Computed values

DFT-HSE06 run on Rb2BaNb2O7 (C2/m) finished: theoretical least direct gap = 3.53 eV
r²SCAN+rVV10 run on TiW7 (No. 123) finished: elongation of the equilibrium shape = 1, flatness of the equilibrium shape = 1, mean surface energy of the equilibrium shape = 3.90 J/m², formation energy of a 5 nm particle = 0.413 eV per atom, sphericity of the equilibrium shape = 0.96
DFT-r2SCAN run on (100) CaLaAl3O7 surface (No. 4) finished: surface energy = 1.36 J/m²
DFT-r2SCAN run on Ca2Ir2O7 (No. 227) finished: largest atomic moment = 0.19 μB, magnetisation = 0.08 T, size of the spin polarisation at Fermi level = 51 %, lead of parallel spins over the best other order = 4 meV per magnetic atom
DFT-r2SCAN run on NaCdGe (No. 14) finished: energy of formation = -0.14 eV per atom
DFT-r2SCAN run on (010) Ca3Cu2Zn3 surface (No. 63) finished: surface energy = 0.59 J/m²
DFT-r2SCAN run on Ba8Sr23VO32 (No. 123) (remark: the magnetic order is undecided) finished: net moment = 0.05 μB per atom
r²SCAN+rVV10 run on TaSe4 (No. 124) finished: surface energy of the lowest termination of the easiest face = 0.20 J/m², work function of the lowest termination of the easiest face = 5.19 eV
DFT-PBEsol run on (110) Sc2OsIr surface (No. 225) finished: surface energy = 2.30 J/m²
DFT-r2SCAN run on ordered CuTe0.25S0.75 (No. 31), neutral S-site vacancy, at the S-rich extreme finished: defect formation energy = 1.19 eV
DFT-r2SCAN run on (001) YPS surface (No. 62), slab: large finished: adsorption energy of NH3 by r2SCAN = -1.02 eV
DFT-r2SCAN run on Ti4NbC3N2 (No. 166) finished: bulk modulus = 285 GPa